Computed values

| crystal | case | functional | remark | transition level above valence band of amorphous Al2O3 (+1/-1) [eV] |
|---|---|---|---|---|
| defect complex of an oxygen vacancy and an added fluorine atom near the a-Al2O3/a-SiO2 heterointerface | 0.5 Å into the amorphous Al2O3 from interface 2 | HISS | one site in one model; the same calculation in HSE06 missed its lab check | 5.42 |